* Lu2Au2In (P4/mbm, no. 127): RPBE (remark: not checked against measurements; the phonons aren't converged; the lattice has imaginary phonons at 295 K in one or more functionals) ρλ along the a axis at constant λ 24.0 ×10⁻¹⁶ Ω m², ρ₀λ product along c (constant mean free path approximation) 9.35 ×10⁻¹⁶ Ω m², direction-averaged ρ₀λ product (constant mean free path approximation) 15.8 ×10⁻¹⁶ Ω m²
* α-WB (I41/amd): RPBE (remark: not checked against measurements) ρλ along the a axis at constant λ 9.42 ×10⁻¹⁶ Ω m², ρ₀λ product along c (constant mean free path approximation) 14.4 ×10⁻¹⁶ Ω m², direction-averaged ρ₀λ product (constant mean free path approximation) 10.6 ×10⁻¹⁶ Ω m²